DFT-PBEsol predicts that In$_{2}$Al$_{5}$As$_{7}$ (R3m) has a c$_{13}$ of 36.29 GPa, a c$_{33}$ of 129.7 GPa, a c$_{44}$ of 30.65 GPa, a Voigt-Reuss-Hill Poisson ratio ν$_{VRH}$ of 0.277, a theoretical Vickers hardness (H$_{v}$, empirical model) of 5.287 GPa and a longitudinal wave velocity of the polycrystalline aggregate of 5.111 km s⁻¹.

DFT-PBEsol gives LaCuP$_{2}$ (I-4m2) a c$_{13}$ of 57.24 GPa, a c$_{33}$ of 158.6 GPa, a c$_{44}$ of 80.89 GPa, a Voigt-Reuss-Hill Poisson ratio ν$_{VRH}$ of 0.225, a longitudinal wave velocity of the polycrystalline aggregate of 5.716 km s⁻¹ and a speed of sound (shear waves, polycrystal) of 3.405 km s⁻¹.

DFT-PBEsol gives MgZnGeS$_{4}$ (I-4) a c$_{13}$ of 30.79 GPa, a c$_{33}$ of 54.72 GPa, a c$_{44}$ of 32.50 GPa, a Voigt-Reuss-Hill Poisson ratio ν$_{VRH}$ of 0.261, a longitudinal wave velocity of the polycrystalline aggregate of 4.669 km s⁻¹ and a speed of sound (shear waves, polycrystal) of 2.656 km s⁻¹.

DFT-PBEsol gives K$_{3}$ClI$_{2}$ (P-3m1) a c$_{13}$ of 10.90 GPa, a c$_{33}$ of 19.67 GPa, a c$_{44}$ of 11.08 GPa, a Voigt-Reuss-Hill Poisson ratio ν$_{VRH}$ of 0.280, a longitudinal wave velocity of the polycrystalline aggregate of 2.825 km s⁻¹ and a speed of sound (shear waves, polycrystal) of 1.561 km s⁻¹.

DFT-PBEsol predicts that TaAg2In (P4mm) has a c$_{13}$ of 109.9 GPa, a c$_{33}$ of 160.5 GPa, a c$_{44}$ of 61.29 GPa, an isotropically averaged Drude plasma energy of 4.667 eV, an ω$_{p}$ (basal plane) of 5.009 eV and a ħω_p,c of 3.894 eV.

DFT (r2SCAN) gives In$_{2}$S$_{2}$Te (I4$_{1}$md) a c$_{13}$ of 10.06 GPa, a c$_{33}$ of 34.14 GPa, a c$_{44}$ of 13.45 GPa, a Voigt-Reuss-Hill Poisson ratio ν$_{VRH}$ of 0.227, a longitudinal wave velocity of the polycrystalline aggregate of 2.850 km s⁻¹ and a speed of sound (shear waves, polycrystal) of 1.694 km s⁻¹.

DFT-PBEsol predicts that CaZrP$_{2}$ (R-3m) has a c$_{13}$ of 58.99 GPa, a c$_{33}$ of 142.8 GPa, a c$_{44}$ of 72.33 GPa, an isotropically averaged Drude plasma energy of 2.748 eV, an ω$_{p}$ (basal plane) of 2.913 eV and a ħω_p,c of 2.387 eV.

DFT-PBEsol gives Zr$_{2}$PdAu (P4/mmm) a c$_{13}$ of 146.1 GPa, a c$_{33}$ of 220.9 GPa, a c$_{44}$ of 75.76 GPa, an isotropically averaged Drude plasma energy of 6.687 eV, an ω$_{p}$ (basal plane) of 6.811 eV and a ħω_p,c of 6.432 eV.

DFT-PBEsol predicts that BeHg2ZnS4 (P3m1) has a c$_{13}$ of 51.93 GPa, a c$_{33}$ of 156.4 GPa, a c$_{44}$ of 20.76 GPa, a Voigt-Reuss-Hill Poisson ratio ν$_{VRH}$ of 0.348, a longitudinal wave velocity of the polycrystalline aggregate of 4.023 km s⁻¹ and a speed of sound (shear waves, polycrystal) of 1.942 km s⁻¹.

DFT-PBEsol gives Mo2SnC (P-6m2) a c$_{13}$ of 140.1 GPa, a c$_{33}$ of 377.3 GPa, a c$_{44}$ of 115.5 GPa, an isotropically averaged Drude plasma energy of 5.578 eV, an ω$_{p}$ (basal plane) of 6.099 eV and a ħω_p,c of 4.353 eV.

DFT-PBEsol predicts that TiRh$_{2}$Ga (I4/mmm) has a c$_{13}$ of 175.2 GPa, a c$_{33}$ of 312.7 GPa, a c$_{44}$ of 107.7 GPa, a ħω_p,c of 7.491 eV, a product of resistivity and electron mean free path, averaged over directions of 14.98 10⁻¹⁶ Ω m² and a ρλ figure of merit for c-axis transport of 5.463 10⁻¹⁶ Ω m².

DFT-PBEsol predicts that CdHgZn$_{4}$Te$_{6}$ (P3m1) has a c$_{13}$ of 28.03 GPa, a c$_{33}$ of 91.79 GPa, a c$_{44}$ of 15.63 GPa, a Voigt-Reuss-Hill Poisson ratio ν$_{VRH}$ of 0.319, a longitudinal wave velocity of the polycrystalline aggregate of 3.404 km s⁻¹ and a speed of sound (shear waves, polycrystal) of 1.755 km s⁻¹.

DFT (r2SCAN) gives NbPt (P4/mmm) a c$_{13}$ of 177.5 GPa, a c$_{33}$ of 429.8 GPa, a c$_{44}$ of 158.7 GPa, a Voigt-Reuss-Hill Poisson ratio ν$_{VRH}$ of 0.290, a longitudinal wave velocity of the polycrystalline aggregate of 5.280 km s⁻¹ and a speed of sound (shear waves, polycrystal) of 2.873 km s⁻¹.

DFT-PBEsol gives CaLa$_{2}$SnO$_{6}$ (R3) a c$_{13}$ of 66.90 GPa, a c$_{33}$ of 105.2 GPa, a c$_{44}$ of 55.97 GPa, a Voigt-Reuss-Hill Poisson ratio ν$_{VRH}$ of 0.287, a longitudinal wave velocity of the polycrystalline aggregate of 5.365 km s⁻¹ and a speed of sound (shear waves, polycrystal) of 2.934 km s⁻¹.

DFT (LDA) gives Li$_{2}$Ba$_{2}$PAs (P-6m2) a c$_{13}$ of 28.04 GPa, a c$_{33}$ of 67.11 GPa, a c$_{44}$ of 34.69 GPa, a Voigt-Reuss-Hill Poisson ratio ν$_{VRH}$ of 0.211, a longitudinal wave velocity of the polycrystalline aggregate of 4.448 km s⁻¹ and a speed of sound (shear waves, polycrystal) of 2.693 km s⁻¹.

hybrid DFT (HSE06) predicts that magnesium boron nitride (Mg$_{3}$BN$_{3}$) (P4/mmm) has a c$_{13}$ of 52.13 GPa, a c$_{33}$ of 295.6 GPa, a c$_{44}$ of 26.69 GPa, a Voigt-Reuss-Hill Poisson ratio ν$_{VRH}$ of 0.300, a longitudinal wave velocity of the polycrystalline aggregate of 8.505 km s⁻¹ and a speed of sound (shear waves, polycrystal) of 4.543 km s⁻¹.

DFT-PBEsol predicts that LaPdNiZn (R3m) has a c$_{13}$ of 61.50 GPa, a c$_{33}$ of 128.2 GPa, a c$_{44}$ of 25.30 GPa, a Voigt-Reuss-Hill Poisson ratio ν$_{VRH}$ of 0.336, a longitudinal wave velocity of the polycrystalline aggregate of 3.995 km s⁻¹ and a speed of sound (shear waves, polycrystal) of 1.986 km s⁻¹.

DFT-PBEsol predicts that AgK₂RbO₂ (I4/mmm, tetragonal) has a c$_{13}$ of 19.81 GPa, a c$_{33}$ of 80.30 GPa, a c$_{44}$ of 5.25 GPa, a Voigt-Reuss-Hill Poisson ratio ν$_{VRH}$ of 0.337, a longitudinal wave velocity of the polycrystalline aggregate of 3.612 km s⁻¹ and a speed of sound (shear waves, polycrystal) of 1.793 km s⁻¹.

DFT-PBEsol gives SrInP (P3m1) a c$_{13}$ of 27.29 GPa, a c$_{33}$ of 57.87 GPa, a c$_{44}$ of 28.96 GPa, a Voigt-Reuss-Hill Poisson ratio ν$_{VRH}$ of 0.246, a longitudinal wave velocity of the polycrystalline aggregate of 4.050 km s⁻¹ and a speed of sound (shear waves, polycrystal) of 2.352 km s⁻¹.

DFT-PBEsol predicts that Sr$_{2}$BaCd (P4mm) has a c$_{13}$ of 11.58 GPa, a c$_{33}$ of 21.32 GPa, a c$_{44}$ of 12.94 GPa, a Voigt-Reuss-Hill Poisson ratio ν$_{VRH}$ of 0.232, a longitudinal wave velocity of the polycrystalline aggregate of 2.732 km s⁻¹ and a speed of sound (shear waves, polycrystal) of 1.615 km s⁻¹.

DFT-PBEsol gives Ba$_{2}$CaTe$_{3}$ (P-3m1) a c$_{13}$ of 26.22 GPa, a c$_{33}$ of 52.93 GPa, a c$_{44}$ of 27.98 GPa, a Voigt-Reuss-Hill Poisson ratio ν$_{VRH}$ of 0.265, a longitudinal wave velocity of the polycrystalline aggregate of 3.449 km s⁻¹ and a speed of sound (shear waves, polycrystal) of 1.950 km s⁻¹.

DFT-PBEsol predicts that Ga$_{2}$AlBAs$_{4}$ (I-42m) has a c$_{13}$ of 58.35 GPa, a c$_{33}$ of 127.0 GPa, a c$_{44}$ of 65.94 GPa, a Voigt-Reuss-Hill Poisson ratio ν$_{VRH}$ of 0.239, a theoretical Vickers hardness (H$_{v}$, empirical model) of 7.930 GPa and a longitudinal wave velocity of the polycrystalline aggregate of 5.570 km s⁻¹.

DFT-PBEsol gives VGe2 (I4/mmm) a c$_{13}$ of 78.56 GPa, a c$_{33}$ of 292.6 GPa, a c$_{44}$ of 151.6 GPa, a Voigt-Reuss-Hill Poisson ratio ν$_{VRH}$ of 0.193, a longitudinal wave velocity of the polycrystalline aggregate of 6.270 km s⁻¹ and a speed of sound (shear waves, polycrystal) of 3.867 km s⁻¹.

BEEF-vdW gives ordered IrGa$_{0.5}$Al$_{0.5}$ (P4/mmm) a c$_{13}$ of 203.4 GPa, a c$_{33}$ of 234.6 GPa, a c$_{44}$ of 89.56 GPa, an isotropically averaged Drude plasma energy of 4.574 eV, an ω$_{p}$ (basal plane) of 4.637 eV and a ħω_p,c of 4.445 eV.